DFT results

We ran MACE-MPA-0 (machine-learned potential) on the (110) surface of Co3Pt4Cu (space group P4/mmm) (5.7 Å film) and found that its specific surface energy is 2.0 J m⁻².

When the In$_{2}$GaP$_{2}$Sb(010) surface (space group Imm2) (6.3 Å slab) is calculated with r2SCAN meta-GGA, the specific surface energy is 0.7 J m⁻².

When the (101) surface of CaSc4Ni5 (space group P4/mmm) (12.4 Å film) is calculated with DFT (PBEsol), the specific surface energy is 1.8 J m⁻².

When the (100) face of RbMgMnCl$_{6}$ (rubidium magnesium manganese chloride) (space group C2) (9.8 Å slab) is calculated with r2SCAN+rVV10, the specific surface energy is 0.2 J m⁻².

When the (010) face of CuHg$_{2}$InSe$_{4}$ (copper mercury indium selenide) (space group Cm) (8.4 Å slab) is calculated with r2SCAN meta-GGA, the specific surface energy is 0.2 J m⁻².

When the (111) face of Rb$_{2}$TaCl$_{6}$ (rubidium tantalum chloride) (space group Fm$\bar{3}$m) (11.5 Å slab) is calculated with PET-MAD-S 1.6 (machine-learned potential), the specific surface energy is 0.1 J m⁻².

When the Al$_{2}$NP(11$\bar{2}$0) surface (space group R3m) (8.7 Å slab) is calculated with DFT (PBEsol), the specific surface energy is 0.5 J m⁻².

When the (10-10) surface of WPt5 (space group R32) (8.3 Å film) is calculated with HSE06 hybrid DFT (remark: doubtful: it includes the strain energy of another functional's geometry), the specific surface energy is 2.2 J m⁻².

When the (110) face of TiMnIrGe (titanium manganese iridium germanide) (space group F$\bar{4}$3m) (6.3 Å slab) is calculated with r2SCAN meta-GGA (remark: doubtful: it includes the strain energy of another functional's geometry), the specific surface energy is 1.6 J m⁻².

When the AgSbSe$_{3}$(100) surface (space group C2/m) (20.4 Å slab) is calculated with DFT (PBEsol), the specific surface energy is 0.2 J m⁻².

We ran DFT (PBEsol) on the intermetallic NiCu$_{3}$(11$\bar{2}$0) surface (space group R$\bar{3}$m) (6.2 Å slab) and found that its specific surface energy is 2.2 J m⁻².

When the (10$\bar{1}$0) face of MgCuP (magnesium copper phosphide) (space group P$\bar{6}$2m) (10.9 Å slab) is calculated with r2SCAN meta-GGA, the specific surface energy is 1.1 J m⁻².

When the Mo$_{4}$BSi(101) surface (space group P4/mcc) (9.2 Å slab) is calculated with HSE12s (remark: doubtful: it includes the strain energy of another functional's geometry), the specific surface energy is 2.8 J m⁻².

We ran DFT (PBEsol) on the intermetallic Nb$_{2}$Ru$_{3}$Al(110) surface (space group P4/mmm) (6.6 Å slab) and found that its specific surface energy is 2.4 J m⁻².

When the intermetallic TaCo$_{2}$Ni(100) surface (space group I$\bar{4}$m2) (7.2 Å slab) is calculated with EAM (force field), the specific surface energy is 2.2 J m⁻².

We ran CHGNet 0.3.0 (machine-learned potential) on the Eu$_{2}$O$_{2}$S(11$\bar{2}$0) surface (space group P$\bar{3}$m1) (5.8 Å slab) and found that its specific surface energy is 0.7 J m⁻².

When the intermetallic TaIr$_{5}$(010) surface (space group Cmmm) (5.8 Å slab) is calculated with DFT-LDA, the specific surface energy is 3.6 J m⁻².

When the (100) surface of CuZn3Ga (space group Cmcm) (4.3 Å film) is calculated with PET-OMat-S (machine-learned potential), the specific surface energy is 0.7 J m⁻².

We ran MACE-MPA-0 (machine-learned potential) on the orthorhombic yttrium indate(100) surface (5.8 Å slab) and found that its specific surface energy is 1.2 J m⁻².

We ran r2SCAN meta-GGA on the (11$\bar{2}$0) face of RbNaPb$_{2}$As$_{2}$ (rubidium sodium lead arsenide) (space group P3m1) (4.3 Å slab) and found that its specific surface energy is 0.3 J m⁻².

We ran PET-MAD-S 1.6 (machine-learned potential) on the (100) face of V$_{7}$Ge (vanadium germanide) (space group I4/mmm) (6.3 Å slab) and found that its specific surface energy is 2.6 J m⁻².

When the intermetallic Y$_{3}$Al(111) surface (space group Pm$\bar{3}$m) (8.2 Å slab) is calculated with DFT (PBEsol), the specific surface energy is 1.1 J m⁻².

When the (0001) surface of Co2Se3 (space group R-3c) (5.2 Å film) is calculated with r2SCAN meta-GGA (remark: doubtful), the specific surface energy is 0.6 J m⁻².

We ran DFT (PBEsol) on the (010) face of In$_{2}$TiF$_{6}$ (indium titanium fluoride) (space group C2/m) (15.0 Å slab) and found that its specific surface energy is 0.1 J m⁻².